{"compound": "Ga8Te2Se3S3", "space_group": "P1", "system": "neutral Ga vacancy (site 5 of 8), 32-atom cell, from the pure elements", "method": "r²SCAN+D3(BJ)", "formation energy [eV]": 2.50}
{"compound": "orthorhombic Y2Ge3", "space_group": "Immm", "system": "V(Ge)^{0} (9-fold site), supercell of 25 atoms, under yttrium-rich conditions", "method": "PET-OMat-S (machine-learned potential)", "formation energy [eV]": 0.05}